Task: estimate the SevenNet-l3i5 (machine-learned potential) result for HfTiIr2 (Pmma) (4 + 4 superlattice).
Answer: formation energy from the elements -0.88 eV/atom

Task: estimate the GGA-PBEsol result for ordered Mg0.5Hg0.5S (I-42d).
Answer: harmonic mean of the directional hole effective masses 0.462 m0

Q: What does MACE-MPA-0 (machine-learned potential) give for Al3Cu2 (P-3m1)?
A: The mean atomic volume is 14.8 Å^3/atom.

Task: estimate the r²SCAN result for AgCdCuSe4Sn (I-4).
Answer: a 5.864 Å, unit-cell edge length c 12.21 Å, density 5.683 g/cm^3, average nearest-neighbor distance 2.505 Å and average distance from Se to its 4 nearest neighbors 2.577 Å

Q: What does r²SCAN give for Co4Fe (R-3m)?
A: The mean atomic volume is 11.0 Å^3/atom.

Q: What does LDA give for MoPt2 (Immm)?
A: The density of states within about 0.4 eV of the Fermi energy is 0.597 states/eV per atom.

Q: What does r²SCAN give for Al2GdIn (P4/mmm)?
A: The total magnetic moment per atom is 1.77 μB/atom.

Task: estimate the GGA-PBEsol result for AlBe4Co (F-43m).
Answer: bulk elastic modulus 159 GPa

Task: estimate the r²SCAN result for Au2TaWZr4 (P4/mmm) (1 + 1 superlattice).
Answer: density 11.88 g/cm^3, average nearest-neighbor distance 2.924 Å, a 4.831 Å, unit-cell edge length c 6.728 Å, average distance from W to its 8 nearest neighbors 2.904 Å and average distance from Ta to its 8 nearest neighbors 2.904 Å

Q: What does r²SCAN give for CuSiZr (Pnma)?
A: The a is 6.509 Å, the unit-cell parameter b is 3.921 Å, the unit-cell edge length c is 7.259 Å, the density is 6.556 g/cm^3, the average nearest-neighbor distance is 2.499 Å and the average distance from Zr to its 16 nearest neighbors is 3.027 Å.

Q: What does MVS give for AlAg (P-3m1) (4 + 4 superlattice)?
A: The density of states within about 0.4 eV of the Fermi energy is 0.268 states/eV per atom.

Q: What does WC give for RuWO4 (Cmmm) (1 + 1 superlattice)?
A: The formation energy from the elements is -1.67 eV/atom.